First-principles data

[r2SCAN] Nb2CSb [R-3m, rhombohedral]: unit-cell parameter a = 3.349 Å, c lattice constant = 20.03 Å
[r2SCAN] Zr3Pd4Sb4 [P1, triclinic]: unit-cell parameter a = 4.193 Å, b-axis length = 6.907 Å, c lattice constant = 7.986 Å